Computed values

WUB4 [Cmmm]
functional: DFT-PBEsol
N(E) within ~0.4 eV of E_F: 0.806 states/eV per atom
degree of spin polarisation around E_F: 12.53 %

SrCaAu2Sn2 [P-3m1], Eu substituting for Sr, 1 in 6
functional: DFT-r2SCAN
N(E) within ~0.4 eV of E_F: 0.510 states/eV per atom
degree of spin polarisation around E_F: 28.68 %
total spin magnetic moment of the cell: 7.102 μB
largest local spin magnetic moment μ_spin: 6.929 μB